According to DFT (r2SCAN), wurtzite AlN with Ca on 8.33% of the cation sites and Hf on 8.33% of the cation sites ((0001) film at -2% biaxial strain, one quasi-random Al40Ca4Hf4N48 cell, uniform polarization reversal through the layered hexagonal structure) (remark: not checked against measurements) has a switching barrier of 514.4 meV per formula unit, an energy of the reversed state relative to the start, with the dopants left in place of 18.3 meV per formula unit and a spontaneous polarization (half the charge switched along c) of 133.0 μC/cm².

According to r2SCAN with half a core hole, an O atom (neighbours Zn at 1.96 Å (which has 4 O), Ga at 2.03 Å (5 O), In at 2.11 Å (6 O), In at 2.33 Å (6 O)) in amorphous In-Ga-Zn oxide (In:Ga:Zn = 2:3:1) (defect-free, quenched sample 6, 1 eV broadening, energy scale calibrated to ZnO's measured peak) (remark: such values missed their lab check; a learned potential made the glass) has an onset of the O K-edge absorption (where the cross-section reaches 0.25 Mb) of 531.83 eV, a centroid of the O K-edge absorption (over 528 to 548 eV) of 538.73 eV, a peak energy of the O K-edge absorption (1st of 4 peaks) of 534.2 eV, a peak energy of the O K-edge absorption (2nd of 4 peaks) of 536.6 eV, a peak energy of the O K-edge absorption (3rd of 4 peaks) of 540.1 eV and a peak energy of the O K-edge absorption (4th of 4 peaks) of 546.4 eV.

According to DFT (PBEsol), polar orthorhombic HfO2 (space group Pca2_1) with 3.12% of the cations replaced by Si and 3.12% by Ce (stress-free, one Hf30SiCeO64 SQS, homogeneous ferroelectric reversal along the tetragonal-mediated path) (remark: not checked against measurements; the tetragonal structure is distorted) has a switching barrier of 41.1 meV per formula unit, an energy of the reversed state relative to the start, with the dopants left in place of -5.8 meV per formula unit and a spontaneous polarization (half the charge switched along c) of 49.1 μC/cm².

At the PBEsol ΔSCF on r2SCAN+rVV10 geometries level, a C atom (bonded to 3 F and C; one of 2 alike) of intact adsorbed hexafluoroacetylacetone (enol) on bare β-Si3N4 (0001) surface (θ = 0.67 nm⁻²) (remark: not checked against measurements; the surface is metastable, as it has a lower form; at best metastable, as a reacted form is lower) shows a core-level C 1s binding-energy shift (relative to C bonded to 3 F and C in gaseous Hhfac, a mean over 2 such atoms) of -1.29 eV.

At the optB88-vdW//rev-vdW-DF2 level, CH3CH(ads) → CH3(ads) + CH(ads) on ScSi(010) (Sc/Si termination, cell axes c < a < b) (remark: not checked against measurements) shows a reaction energy (each species adsorbed separately) of -0.51 eV.

At the PBE0-D3(BJ)/SMD//B3LYP-D4 level, acid hydrolysis of the Ge–Si bond in the SiGe cluster model GeH(SiH3)(OH)-SiH3 by aqueous H3O⁺ (explicit solvation +3 H2O, 1 M etchant, an alternative to the best path found, dissociative) (remark: this method missed its lab check; rough, as a constrained structure stands in for a saddle; probably too high, as the hydronium must stay beside the bond; ωB97M-V's barriers for Ge and SiGe are far above those from measured etch rates) shows a Gibbs energy barrier at 25 °C (largest rise from the reactants or any minimum reached first) of 191.0 kJ/mol.

At the hybrid DFT (HSE06) level, As on B's site next to Si on B's site in cubic BAs (F-43m) (in its lowest form at each charge) (remark: not checked against measurements) shows a change in formation energy at a hydrostatic volume change of -1.5% (charge 0) of 414 meV, a change in formation energy at a hydrostatic volume change of +1.5% (charge 0) of -405 meV, a change in formation energy at -2% biaxial strain in the (001) plane in the most favourable orientation (charge 0) of 630 meV, a change in formation energy at +2% biaxial strain in the (001) plane in the most favourable orientation (charge 0) of -955 meV, a change in formation energy at -1% strain under uniaxial stress along [110] in the most favourable orientation (charge 0) of 111 meV and a change in formation energy at +1% strain under uniaxial stress along [110] in the most favourable orientation (charge 0) of -254 meV.

At the r2SCAN ΔSCF on r2SCAN+rVV10 geometries level, a Si atom (bonded to 3 C and Cl) of intact adsorbed SiMe3Cl on clean anatase TiO2(101) (θ = 0.86 nm⁻²) (remark: not checked against measurements; at best metastable, as a reacted form is lower) shows a core-level Si 2p3/2 binding-energy shift (relative to Si bonded to 3 C and Cl in gaseous SiMe3Cl) of -0.11 eV, an initial-state part of the Si 2p3/2 shift (relative to Si bonded to 3 C and Cl in gaseous SiMe3Cl) of 0.94 eV and a final-state (screening) part of the Si 2p3/2 shift (relative to Si bonded to 3 C and Cl in gaseous SiMe3Cl) of -1.05 eV.